[r²SCAN on HSE06 geometries] α-quartz SiO₂ (P3₂21), Liᵢ–C_Si complex, charge 0, spin 1/2, about C1 symmetry, nucleus: Si with 4 O at 1.61 to 1.64 Å, 2.66 Å from the atom with the most spin: Voronoi atomic spin population ρ = 0.005 electrons
[DD-PBE0 on HSE06 geometries] HfSiO4 (I41/amd), B on Si's site next to P on Si's site, charge -1, spin 1/2, about C1 symmetry, nucleus: Hf with 8 O at 2.11 to 2.27 Å, 3.48 Å from the atom with the most spin (remark: this charge is never the stable one): Voronoi atomic spin population ρ = 0.006 electrons